Calculated properties

* InGaSc2Al4O12 in P-1: MACE-MPA-0 (machine-learned potential) (remark: doubtful: the cell and its end members may not have kept one structure) energy of mixing from InScAl2O6 and GaScAl2O6 in the P21/c structure 8.871 meV/atom